## PdAuSn8 (C222), +1.6% uniaxial strain along [010], other dimensions held
PBEsol results
axial stress under uniaxial loading (tensile positive): 1.219 GPa